CrRh$_{3}$ [Pm$\bar{3}$m], point defect Cd$_\text{Rh}$, 1/24 substitution by OFR2 (remark: doubtful: it includes the strain energy of another functional's geometry) => energy of substitution 0.88 eV
tetragonal platinum(II) sulfide, point defect Mg$_\text{Pt}$, 25% Mg-doped by LDA => computed largest eigenvalue gap in the neighborhood of the Fermi level 0.258 eV, computed gap between the highest occupied and lowest unoccupied levels 0.258 eV; vs expt.: undoped PtS (tetragonal, B17, P42/mmc): optical gap = 0.8 eV (polycrystal)
hexagonal Ni$_{3}$In, point defect Au$_\text{Ni}$, 1/18 substitution by r2SCAN+rVV10 (remark: doubtful) => spin polarisation of the electronic states near the Fermi level -38.34 %, total spin magnetic moment of the cell 3.961 μ_B
CoNi$_{3}$GeSi$_{3}$ [R3], point defect Al$_\text{Ge}$, 1/4 substitution by r2SCAN => cell length a 6.307 Å, unit-cell edge length c 7.822 Å, doped-site bond distance d$_{avg}$, averaged over the 13 nearest neighbours 2.574 Å, volumetric strain based on volume per atom -0.488 %
MgMoRh$_{2}$ [P4/mmm], point defect In$_\text{Mg}$, 1/8 substitution by PET-OMAD-S (machine-learned potential) => energy of substitution -0.12 eV
Ta$_{5}$VMo$_{4}$ [P4/mmm], (1 1 0)-oriented surface, d$_{slab}$ = 4.5 Å by r2SCAN (remark: doubtful) => electronic DOS in a window of about ±0.2 eV centered on the Fermi energy 1.181 states/eV per atom
CaCoF4 [I41/a], (001) surface, 5.5 Å film by HSEsol => IP 7.39 eV
MnPdNiAu [I$\bar{4}$m2], point defect Zn$_\text{Ni}$, 1/8 substitution by r2SCAN+rVV10 (remark: doubtful) => electronic DOS in a window of about ±0.4 eV centered on the Fermi energy 0.592 states/eV per atom, spin polarisation of the electronic states near the Fermi level -6.36 %, total spin magnetic moment of the cell 0.464 μ_B, maximum local spin moment 4.174 μ_B